DFT results

| Compound | Space group | System | Functional | Result |
|---|---|---|---|---|
| GdRu2P2 | I4/mmm | (101) surface, ending in P over Ru | r²SCAN | surface energy 1.73 J/m² |
| (11-20)-oriented HfCrC surface | No. 189 | outermost layer half a layer of Cr, subsurface 2 Cr and, on the other side, outermost layer half a layer of Cr, subsurface 2 Hf | r²SCAN | mean surface energy 2.24 J/m²; mean tensile surface stress averaged over directions 4.0 N/m |